First-principles data

formula, case, method, remark, d(Cl–Al) [Å], height z (z = 0 at the top heavy atom of the adsorbate-free surface) [Å]
OH-terminated m-HfO2(001) (7.6 bridging OH nm⁻²), "Cl atom (in AlCl2; bonded to Al) of reacted AlCl3 (split into AlCl2 (on Hf and O) and Cl (on Hf)), surface concentration Γ = 0.95 nm⁻²", r2SCAN+rVV10, other products may be lower, 2.13, 2.8